Ag1 Pt2 [P21/m, #11], (001)-oriented surface, 8.3 Å thick by HISS+SOC → DOS near E_F (about ±0.2 eV) 0.583 states/eV per atom
Ag1 Al4 Pt3 Sr2 [P-4m2, #115], calcium-on-strontium substitution (CaSr), 1-in-8 replacement by SOGGA → DOS near E_F (about ±0.4 eV) 0.542 states/eV per atom
Al1 S4 Sr1 V1 [P4/nbm, #125] by DFT-PBEsol → incompressibility 37 GPa
Pd2 Sn3 [P63/mmc, #194], (0001)-oriented surface, 6.5 Å thick by mBEEF → calculated E_gap 0.0 eV